Computed values

Calculations on ScAl₃N₄ (Cm) (temperature: 300, mass of: Sc, mass: 69.7) with Boltzmann equation in the hybrid HSE06, with Sc's mass set to 69.7 yield an average lattice thermal conductivity at 300 K from the Boltzmann transport equation (HSE06, mass of one element changed) of 72.00 W/m·K, a maximum directional κ_lat at T = 300 K from the phonon BTE with HSE06 force constants and an artificial mass for one element of 92.88 W/m·K, a phonon thermal conductivity κ_ph in the lowest-κ direction at 300 K, from the Boltzmann equation with the HSE06 hybrid functional and a modified mass for one element of 59.92 W/m·K, a HSE06 BTE anisotropy factor of κ_lat (max/min over directions) at T = 300 K with the mass of one atomic species changed of 1.55, a mean lattice thermal conductivity κ_l at 300 K from HSE06 Boltzmann transport, with all elements monoisotopic and one assigned a different mass of 72.03 W/m·K and a mean frequency-normalised phonon broadening at 300 K from HSE06 Boltzmann transport with one element's atomic mass artificially changed of 0.34 %. With Boltzmann equation in the hybrid HSE06, with Li's mass set to 107.9, we obtain for chalcopyrite lithium indium telluride (temperature: 300, mass of: Li, mass: 107.9) an average lattice thermal conductivity at 300 K from the Boltzmann transport equation (HSE06, mass of one element changed) of 2.86 W/m·K, a maximum directional κ_lat at T = 300 K from the phonon BTE with HSE06 force constants and an artificial mass for one element of 3.37 W/m·K, a phonon thermal conductivity κ_ph in the lowest-κ direction at 300 K, from the Boltzmann equation with the HSE06 hybrid functional and a modified mass for one element of 2.60 W/m·K, a HSE06 BTE anisotropy factor of κ_lat (max/min over directions) at T = 300 K with the mass of one atomic species changed of 1.29, a mean lattice thermal conductivity κ_l at 300 K from HSE06 Boltzmann transport, with all elements monoisotopic and one assigned a different mass of 2.91 W/m·K and a mean frequency-normalised phonon broadening at 300 K from HSE06 Boltzmann transport with one element's atomic mass artificially changed of 1.55 %. With Boltzmann equation in the hybrid HSE06, with Se's mass set to 32.1, we obtain for Cu2CdSnSe3S (Cm) (temperature: 300, mass of: Se, mass: 32.1) an average lattice thermal conductivity at 300 K from the Boltzmann transport equation (HSE06, mass of one element changed) of 5.93 W/m·K, a maximum directional κ_lat at T = 300 K from the phonon BTE with HSE06 force constants and an artificial mass for one element of 6.46 W/m·K, a phonon thermal conductivity κ_ph in the lowest-κ direction at 300 K, from the Boltzmann equation with the HSE06 hybrid functional and a modified mass for one element of 5.46 W/m·K, a HSE06 BTE anisotropy factor of κ_lat (max/min over directions) at T = 300 K with the mass of one atomic species changed of 1.18, a mean lattice thermal conductivity κ_l at 300 K from HSE06 Boltzmann transport, with all elements monoisotopic and one assigned a different mass of 6.01 W/m·K and a mean frequency-normalised phonon broadening at 300 K from HSE06 Boltzmann transport with one element's atomic mass artificially changed of 2.12 %. With Boltzmann equation in the hybrid HSE06, with Sb's mass set to 74.9, we obtain for Mg₂InSbN₄ (Pmn2₁) (temperature: 300, mass of: Sb, mass: 74.9) an average lattice thermal conductivity at 300 K from the Boltzmann transport equation (HSE06, mass of one element changed) of 44.60 W/m·K, a maximum directional κ_lat at T = 300 K from the phonon BTE with HSE06 force constants and an artificial mass for one element of 50.65 W/m·K, a phonon thermal conductivity κ_ph in the lowest-κ direction at 300 K, from the Boltzmann equation with the HSE06 hybrid functional and a modified mass for one element of 37.09 W/m·K, a HSE06 BTE anisotropy factor of κ_lat (max/min over directions) at T = 300 K with the mass of one atomic species changed of 1.37, a mean lattice thermal conductivity κ_l at 300 K from HSE06 Boltzmann transport, with all elements monoisotopic and one assigned a different mass of 45.58 W/m·K and a mean frequency-normalised phonon broadening at 300 K from HSE06 Boltzmann transport with one element's atomic mass artificially changed of 0.44 %. With Boltzmann equation in the hybrid HSE06, with Zn's mass set to 24.3, we obtain for Cu₂ZnO₄ (I4₁/amd) (temperature: 300, mass of: Zn, mass: 24.3) an average lattice thermal conductivity at 300 K from the Boltzmann transport equation (HSE06, mass of one element changed) of 36.15 W/m·K, a maximum directional κ_lat at T = 300 K from the phonon BTE with HSE06 force constants and an artificial mass for one element of 49.85 W/m·K, a phonon thermal conductivity κ_ph in the lowest-κ direction at 300 K, from the Boltzmann equation with the HSE06 hybrid functional and a modified mass for one element of 8.76 W/m·K, a HSE06 BTE anisotropy factor of κ_lat (max/min over directions) at T = 300 K with the mass of one atomic species changed of 5.69, a mean lattice thermal conductivity κ_l at 300 K from HSE06 Boltzmann transport, with all elements monoisotopic and one assigned a different mass of 37.52 W/m·K and a mean frequency-normalised phonon broadening at 300 K from HSE06 Boltzmann transport with one element's atomic mass artificially changed of 0.93 %. With Boltzmann equation in the hybrid HSE06, with Hg's mass set to 107.9, we obtain for HgZnO₂ (R-3m) (temperature: 300, mass of: Hg, mass: 107.9) an average lattice thermal conductivity at 300 K from the Boltzmann transport equation (HSE06, mass of one element changed) of 7.19 W/m·K, a maximum directional κ_lat at T = 300 K from the phonon BTE with HSE06 force constants and an artificial mass for one element of 10.83 W/m·K, a phonon thermal conductivity κ_ph in the lowest-κ direction at 300 K, from the Boltzmann equation with the HSE06 hybrid functional and a modified mass for one element of 5.37 W/m·K, a HSE06 BTE anisotropy factor of κ_lat (max/min over directions) at T = 300 K with the mass of one atomic species changed of 2.02, a mean lattice thermal conductivity κ_l at 300 K from HSE06 Boltzmann transport, with all elements monoisotopic and one assigned a different mass of 7.25 W/m·K and a mean frequency-normalised phonon broadening at 300 K from HSE06 Boltzmann transport with one element's atomic mass artificially changed of 4.66 %. With Boltzmann equation in the hybrid HSE06, with Pb's mass set to 87.6, we obtain for PbSn(BO₃)₂ (R-3) (temperature: 300, mass of: Pb, mass: 87.6) an average lattice thermal conductivity at 300 K from the Boltzmann transport equation (HSE06, mass of one element changed) of 4.97 W/m·K, a maximum directional κ_lat at T = 300 K from the phonon BTE with HSE06 force constants and an artificial mass for one element of 5.87 W/m·K, a phonon thermal conductivity κ_ph in the lowest-κ direction at 300 K, from the Boltzmann equation with the HSE06 hybrid functional and a modified mass for one element of 3.17 W/m·K, a HSE06 BTE anisotropy factor of κ_lat (max/min over directions) at T = 300 K with the mass of one atomic species changed of 1.85, a mean lattice thermal conductivity κ_l at 300 K from HSE06 Boltzmann transport, with all elements monoisotopic and one assigned a different mass of 5.03 W/m·K and a mean frequency-normalised phonon broadening at 300 K from HSE06 Boltzmann transport with one element's atomic mass artificially changed of 2.10 %. Calculations on wurtzite LaN (P63mc) (temperature: 300, mass of: N, mass: 68.0) with Boltzmann equation in the hybrid HSE06, with N's mass set to 68 yield an average lattice thermal conductivity at 300 K from the Boltzmann transport equation (HSE06, mass of one element changed) of 15.26 W/m·K, a maximum directional κ_lat at T = 300 K from the phonon BTE with HSE06 force constants and an artificial mass for one element of 18.11 W/m·K, a phonon thermal conductivity κ_ph in the lowest-κ direction at 300 K, from the Boltzmann equation with the HSE06 hybrid functional and a modified mass for one element of 13.84 W/m·K, a HSE06 BTE anisotropy factor of κ_lat (max/min over directions) at T = 300 K with the mass of one atomic species changed of 1.31, a mean lattice thermal conductivity κ_l at 300 K from HSE06 Boltzmann transport, with all elements monoisotopic and one assigned a different mass of 15.27 W/m·K and a mean frequency-normalised phonon broadening at 300 K from HSE06 Boltzmann transport with one element's atomic mass artificially changed of 1.08 %. With Boltzmann equation in the hybrid HSE06, with Ti's mass set to 118.7, we obtain for TiSn2O6 (P42/mnm) (temperature: 300, mass of: Ti, mass: 118.7) an average lattice thermal conductivity at 300 K from the Boltzmann transport equation (HSE06, mass of one element changed) of 19.74 W/m·K, a maximum directional κ_lat at T = 300 K from the phonon BTE with HSE06 force constants and an artificial mass for one element of 22.74 W/m·K, a phonon thermal conductivity κ_ph in the lowest-κ direction at 300 K, from the Boltzmann equation with the HSE06 hybrid functional and a modified mass for one element of 18.25 W/m·K, a HSE06 BTE anisotropy factor of κ_lat (max/min over directions) at T = 300 K with the mass of one atomic species changed of 1.25, a mean lattice thermal conductivity κ_l at 300 K from HSE06 Boltzmann transport, with all elements monoisotopic and one assigned a different mass of 20.28 W/m·K and a mean frequency-normalised phonon broadening at 300 K from HSE06 Boltzmann transport with one element's atomic mass artificially changed of 1.30 %. With Boltzmann equation in the hybrid HSE06, with Te's mass set to 19, we obtain for HfSbTe (Immm) (temperature: 300, mass of: Te, mass: 19.0) (remark: without scattering by electrons; metallic, and in good metals electrons carry most of the heat; the lattice part leaves out scattering by electrons, so may be too high) an average lattice thermal conductivity at 300 K from the Boltzmann transport equation (HSE06, mass of one element changed) of 14.22 W/m·K, a maximum directional κ_lat at T = 300 K from the phonon BTE with HSE06 force constants and an artificial mass for one element of 17.48 W/m·K, a phonon thermal conductivity κ_ph in the lowest-κ direction at 300 K, from the Boltzmann equation with the HSE06 hybrid functional and a modified mass for one element of 10.07 W/m·K, a HSE06 BTE anisotropy factor of κ_lat (max/min over directions) at T = 300 K with the mass of one atomic species changed of 1.74, a mean lattice thermal conductivity κ_l at 300 K from HSE06 Boltzmann transport, with all elements monoisotopic and one assigned a different mass of 14.63 W/m·K and an a-axis phonon thermal conductivity κ_ph at T = 300 K from HSE06 Boltzmann transport with one element's mass artificially changed of 17.48 W/m·K. With Boltzmann equation in the hybrid HSE06, with Ho's mass set to 88.9, we obtain for HoY₇O₁₂ (I2₁2₁2₁) (temperature: 300, mass of: Ho, mass: 88.9) an average lattice thermal conductivity at 300 K from the Boltzmann transport equation (HSE06, mass of one element changed) of 12.24 W/m·K, a maximum directional κ_lat at T = 300 K from the phonon BTE with HSE06 force constants and an artificial mass for one element of 12.30 W/m·K, a phonon thermal conductivity κ_ph in the lowest-κ direction at 300 K, from the Boltzmann equation with the HSE06 hybrid functional and a modified mass for one element of 12.20 W/m·K, a HSE06 BTE anisotropy factor of κ_lat (max/min over directions) at T = 300 K with the mass of one atomic species changed of 1.01, a mean lattice thermal conductivity κ_l at 300 K from HSE06 Boltzmann transport, with all elements monoisotopic and one assigned a different mass of 12.24 W/m·K and a mean frequency-normalised phonon broadening at 300 K from HSE06 Boltzmann transport with one element's atomic mass artificially changed of 1.41 %. Calculations on thortveitite (scandium disilicate) (C2/m) (temperature: 300, mass of: Sc, mass: 88.9) with Boltzmann equation in the hybrid HSE06, with Sc's mass set to 88.9 yield an average lattice thermal conductivity at 300 K from the Boltzmann transport equation (HSE06, mass of one element changed) of 8.99 W/m·K, a maximum directional κ_lat at T = 300 K from the phonon BTE with HSE06 force constants and an artificial mass for one element of 9.75 W/m·K, a phonon thermal conductivity κ_ph in the lowest-κ direction at 300 K, from the Boltzmann equation with the HSE06 hybrid functional and a modified mass for one element of 7.70 W/m·K, a HSE06 BTE anisotropy factor of κ_lat (max/min over directions) at T = 300 K with the mass of one atomic species changed of 1.27, a mean lattice thermal conductivity κ_l at 300 K from HSE06 Boltzmann transport, with all elements monoisotopic and one assigned a different mass of 9.00 W/m·K and a mean frequency-normalised phonon broadening at 300 K from HSE06 Boltzmann transport with one element's atomic mass artificially changed of 1.70 %.